xenon (Im-3m), +3.6% shear deformation between [001] and [110] by HSE06+D3 => computed smallest direct gap 7.340 eV, strain-induced change in total energy 0.490 meV/atom, shear stress σ_s 0.058 GPa; vs experiment: unstrained Xe (solid, Fm-3m): band gap = 9.3 eV (55 K)